1. Fe4Ti3Si in Im-3m, at 10 GPa: DFT-r2SCAN volume 11.5 Å^3/atom
2. POF in No. 4: DFT (LDA) volume 14.5 Å^3/atom